Calculated properties

4H-SnSe2 (space group P63mc), sheet, 1 layer
functional: PBE+D3(BJ)
mean nearest-neighbor separation: 2.724 Å
vertical height h between the lowest and highest atoms: 3.198 Å
unit-cell edge length a: 3.819 Å

cubic diamond (carbon), (110)-oriented surface, 5.0 Å film, hydrogen-capped
functional: PBEsol
conduction band minimum below the vacuum level: 1.16 eV

Nb2Ta2Sr5O15 (space group P-3m1)
functional: SevenNet-l3i5+D3(BJ) (machine-learned potential)
B0: 125 GPa

InSc2YN4 (space group P2/m)
functional: r2SCAN
unit-cell edge length a: 5.665 Å
lattice parameter b: 3.297 Å
unit cell dimension c: 5.725 Å
β (conventional cell): 109.8 °

GeHf3O8 (space group C2), neutral oxygen vacancy (V_O) (site 2 of 4), 24-atom cell
functional: PBEsol
computed largest gap near EF: 2.556 eV
computed highest occupied to lowest unoccupied eigenvalue gap: 2.432 eV

HfZrTiN3 (space group Imm2), (010) surface, 4.4 Å film
functional: PBE
remark: doubtful: it includes the strain energy of another functional's geometry
surface energy: 1.43 J/m²

BaNaCuO2 (space group C2/c)
functional: PBE
remark: doubtful
orientationally averaged effective hole mass (harmonic average): 4.342 mₑ

Pb3GeSn2 (space group Imm2)
functional: PBEsol
average volume per atom: 35.7 Å^3/atom